DFT results

With PBEsol, we obtain for triclinic Mo$_{2}$VTiO$_{8}$ [P-1, #2] an average distance between Mo and its 6 nearest neighbours of 1.970 Å. Calculations on triclinic MoV$_{2}$TiO$_{8}$ [P-1, #2] with PBEsol yield an average distance between Mo and its 6 nearest neighbours of 1.953 Å. With PBEsol, we obtain for orthorhombic W$_{2}$Mo$_{2}$TaY [Imm2, #44] an average distance between Mo and its 6 nearest neighbours of 2.669 Å. With PBE, we obtain for monoclinic Hf₂MoWO₁₀ [Cm] an average distance between Mo and its 6 nearest neighbours of 1.937 Å and an average distance between W and its 6 nearest neighbours of 1.939 Å. With PBE+D3(BJ), we obtain for monoclinic Mo$_{2}$W$_{2}$S$_{7}$Se [Pm, #6] an average distance between Mo and its 6 nearest neighbours of 2.424 Å.